Calculated properties

r²SCAN gives vacancy-compensated Ba-doped HfO2 in the antipolar Pbca structure, 6.25% Ba on cation sites, 3.12% V_O on O sites (coherent with the (111) plane of the polar phase at -2% biaxial strain, in its own most stable orientation, one SQS supercell (Hf30Ba2O62)) (remark: not checked against measurements) an energy difference from the polar Pca2_1 film, E − E_film(Pca2_1) of -36.9 meV per formula unit.
harmonic transition-state theory on r²SCAN+rVV10//rev-vdW-DF2 predicts that the reaction Si3H8* → SiH3SiHSiH3* + H* on Co/Si-terminated CoSi(100) precovered with 1.9 (Cp) per nm² (1.56 nm² cell) (remark: the same calculation in rev-vdW-DF2 missed its lab check on clean surfaces' barriers; the slab's lower magnetic state isn't used) has a log10 of the reverse rate constant in s⁻¹ at 300 °C, per site at unit coverages of 4.8 and a log10 of the unblocked reaction probability per gas-surface encounter at 300 °C (no blocking by the layer) of 0.0.